Li2InBiBr6 (No. 148) was studied in hybrid DFT (HSE06), where its computed band gap equals 2.9 eV.
Pt4AuNi5 (No. 123) (without spin polarization) was studied in hybrid DFT (HSE06), where its computed band gap equals 0.0 eV.
Rb2Al2BiAsH2 (No. 6) ([010] axis strained uniaxially by -2.4%) was studied in DFT (PBEsol), where its computed band gap equals 1.2 eV.
Within DFT (PBEsol), VTiSi4 (No. 22) is found to have a computed band gap of 0.0 eV.
W2Pt2AlCu (No. 11) (under biaxial strain of -1% in the (001) plane) was studied in mBEEF, where its computed band gap equals 0.0 eV.
IrNi3Ag6Al2 (P3m1) was studied in LDA (VWN), where its computed band gap equals 0.0 eV.
YRu2Zn3 (No. 191) was studied in DFT (PBEsol), where its computed band gap equals 0.0 eV.
In5GaP4Sb2 (No. 8) (under biaxial strain of +0.8% in the (001) plane) was studied in DFT (PBEsol), where its computed band gap equals 0.0 eV.